Simulation summary

Ga2Al2B3N7 (#44)
functional: TASK
effective mass of electrons: 0.57 m0

Zn3In3Si2TaO14 (#150)
functional: AK13
effective mass of electrons: 0.44 m0

Ga2S3 (Cm)
functional: GLLB-SC
effective mass of electrons: 0.38 m0

Cu2HgSiS4 (#121)
functional: DFT-LDA
effective mass of electrons: 0.12 m0